{"compound": "alpha-CuInSe2(110)", "system": "film thickness 4.1 Å", "method": "HSE06 hybrid DFT", "electron affinity [eV]": 3.72, "measured": "CuInSe2 (chalcopyrite, I-42d): electron affinity 4.58 eV (300 K)"}
{"compound": "MoSSe", "space_group": "#164", "system": "2D form, 3L", "method": "DFT-LDA", "remark": "doubtful", "electron affinity [eV]": 4.89}
{"compound": "MgGeN2", "space_group": "P3m1", "system": "(11-20) surface, 9.6 Å film", "method": "HSE06@PBE", "electron affinity [eV]": 3.74}
{"compound": "Janus SnSSe", "system": "2D form, 4L", "method": "HSE06 hybrid DFT", "remark": "doubtful", "electron affinity [eV]": 5.56}